Crystal & Space group & System & Method & Remark & Result \\
\hline
tetragonal Al$_3$Zr & I4/mmm & freestanding 0.56-nm-diameter nanowire oriented along the [110] direction, D023, Al$_6$Zr$_2$ per 8-atom repeat & PBEsol on rescaled r2SCAN geometries & this method missed its lab check on elements' work functions; partly reconstructed from the ideal cut & work function Φ 3.60 eV \\
cubic Mo & Im$\bar{3}$m & freestanding 1.18-nm-thick (111)-oriented thin film, slab of 13 atomic layers, ordered H adlayer (5.8 atoms/nm²) on the top surface & RPBE on rescaled r2SCAN geometries & this method missed its lab check on elements' work functions & average work function of the top and bottom surfaces 3.88 eV \\